r²SCAN ΔSCF predicts that an O atom (of a hydroxyl; neighbours Zn at 2.09 Å (which has 4 O), Zn at 2.10 Å (4 O), In at 2.21 Å (5 O); H at 0.983 Å; 0.98 Å from the defect) at an O vacancy holding two H (charge +2; as one H on metal and a hydroxyl; the missing O was bonded to 3 In and 1 Ga; nearest metals Ga at 1.8 Å, In at 2.3 Å, In at 2.3 Å, In at 2.3 Å and In at 3.5 Å) in amorphous 5:1:3 indium-gallium-zinc oxide (remark: a learned potential made the glass; without the cell's charged background, about 0.2 eV higher per unit of positive charge) has an O 1s chemical shift in binding energy, referenced to the average of all O sites in the defect-free film of 1.59 eV.
PBEsol ΔSCF on r²SCAN+rVV10 geometries gives an O atom (in C2H4O2; bonded to C, and to Si of the surface) of reacted acetic acid (inserted into a surface Si-Si bond) on OH- and H-passivated Si(100)-2×1 (one of each per dimer, OH lining one side of the row and H the other) (coverage = 0.85/nm2) (remark: not checked against measurements; other products may be lower) an O 1s BE shift (reference: O attached to C in AcOH vapor) of -2.02 eV.
PBEsol ΔSCF on r²SCAN+rVV10 geometries predicts that an O atom (in OH; bonded to H, and to 3 Ru of the surface) of reacted MeSO3H (split into CH3O2S (on Ru) and OH (on Ru)) on clean Ru(0001) surface (coverage = 0.99/nm2) (remark: not checked against measurements; other products may be lower) has a core-level O 1s binding-energy shift (relative to O bonded to H and S in gaseous MeSO3H, after adding the adsorbate-free surface's work function) of -3.50 eV.
HSE06 ΔSCF on r²SCAN geometries predicts that an O atom (neighbours In at 2.09 Å (which has 6 O), In at 2.11 Å (6 O), In at 2.24 Å (5 O), In at 2.26 Å (6 O); 3.19 Å from the defect) at an O vacancy (charge +2; the missing O was bonded to 1 In and 2 Ga; nearest metals Ga at 1.9 Å, In at 2.5 Å, Ga at 2.7 Å, In at 3.4 Å and Ga at 3.5 Å) in amorphous In-Ga oxide (In:Ga = 1:1) (remark: not checked against measurements; a learned potential made the glass; includes a lasting rearrangement of the glass; without the cell's charged background, about 0.2 eV higher per unit of positive charge) has an O 1s chemical shift in binding energy, referenced to the average of all O sites in the defect-free film of 0.09 eV.
HSE06 ΔSCF on r²SCAN geometries predicts that an O atom (of a hydroxyl; neighbours Zn at 2.10 Å (which has 4 O), In at 2.25 Å (6 O), In at 2.32 Å (6 O); H at 0.973 Å; 0.97 Å from the defect) at interstitial H (charge +1; as a hydroxyl; nearest metals Zn at 2.3 Å, Zn at 2.5 Å, In at 2.5 Å, In at 2.7 Å and In at 2.9 Å) in amorphous 5:1:6 indium-gallium-zinc oxide (remark: a learned potential made the glass; without the cell's charged background, about 0.2 eV higher per unit of positive charge) has an O 1s chemical shift in binding energy, referenced to the average of all O sites in the defect-free film of 1.62 eV.
PBEsol ΔSCF on HSE06 geometries gives an O atom (bonded to 2 Al at 1.71 to 1.72 Å with an angle of 141°; 5.7 Å from the defect's centre; 1.5 Å into the amorphous Al2O3 from the interface at the N face (000-1) of Al0.25Ga0.75N) at an O vacancy (charge 0; 2.9 Å into the amorphous Al2O3 from the interface at the N face (000-1) of Al0.25Ga0.75N) in a stack of Al2O3/Al0.25Ga0.75N(0001) (remark: atoms' shifts narrowly missed their lab check; one small model of the interface; the glass has partly ordered) an O 1s core-level shift (CLS) referenced to the same atom in the defect-free cell of -0.03 eV, an initial-state component of the O 1s CLS vs. the same atom in the defect-free cell of -0.04 eV and a final-state component of the O 1s CLS vs. the same atom in the defect-free cell of 0.01 eV.
r²SCAN ΔSCF on HSE06 geometries gives an O atom (bonded to 4 La at 2.35 to 2.65 Å; 5.6 Å into the amorphous La2O3 from the interface) in a stack of amorphous La2O3 film on amorphous SiO2 (remark: atoms' shifts narrowly missed their lab check; one small model of the interface) a ΔBE(O 1s) vs. the amorphous La2O3 interior mean of 0.00 eV.
HSE06 ΔSCF on r²SCAN+rVV10 geometries predicts that an O atom (in C9H17HfN2O3; bonded to 2 O) of the adsorbed product of the step O-Hf(C5H5)(NMe2)2* + O3 → O-Hf(NMe2)2(C5H5O3)* (earlier: HfCp(NMe2)3 binds at O-H and loses NMe2 as HNMe2) on α-cristobalite SiO2(101) surface with 4.9 single silanol groups per nm² (coverage = 0.61/nm2) (remark: not checked against measurements; the product may have lower forms; less sure, as electrons probably drifted into a level that the hole pulls down) has a core-level O 1s binding-energy shift (relative to O bonded to 2 O in gaseous O3) of -7.29 eV.